Computed values

We ran PET-OMat-S (machine-learned potential) on the Hg-Pt-Cu compound Hg2PtCu3 in P-3m1, No. 164 and found that its enthalpy of formation is 0.1 eV per atom.

We ran DFT-PBEsol on silver silicide (Ag2Si) in P4/nmm, No. 129 and found that its enthalpy of formation is 0.2 eV per atom.

When calcium iridium manganese silicide (CaIrMnSi2) in I-4m2, No. 119 is calculated with DFT (r2SCAN), the enthalpy of formation is -0.8 eV per atom.

When the Ta-Au compound TaAu in P4/nmm, No. 129 is calculated with MS2, the enthalpy of formation is -0.1 eV per atom.

We ran PBEsol+D3(BJ) on rubidium gold telluride (RbAu3Te2) in P-3m1, No. 164 (remark: doubtful: it relaxed to a cell whose proportions differ from the given one's by over 8%) and found that its enthalpy of formation is -0.2 eV per atom.

We ran DFT-PBEsol on rubidium potassium silver selenide (RbK3Ag4Se4) in I4mm, No. 107 and found that its enthalpy of formation is -0.6 eV per atom.

When Al4 N3 Sb1 in Pm, No. 6 is calculated with DFT (r2SCAN), the enthalpy of formation is -0.8 eV per atom.

When Ge1 O6 Sn2 Sr1 in Imm2, No. 44 is calculated with SCAN (remark: doubtful: it includes the strain energy of another functional's geometry), the enthalpy of formation is -2.0 eV per atom.

When As1 La1 O1 Zn1 in R-3m, No. 166 is calculated with DFT-PBEsol, the enthalpy of formation is -1.9 eV per atom.

We ran DFT (r2SCAN) on Cd4 Se2 Sn1 Te3 in R3m, No. 160 and found that its enthalpy of formation is -0.5 eV per atom.

When Al2 In2 N3 P1 in C2, No. 5 is calculated with DFT (r2SCAN), the enthalpy of formation is -0.7 eV per atom.

We ran hybrid DFT (HSE06) on Sr5Al in R32 (remark: doubtful: it includes the strain energy of another functional's geometry) and found that its enthalpy of formation is 0.2 eV per atom.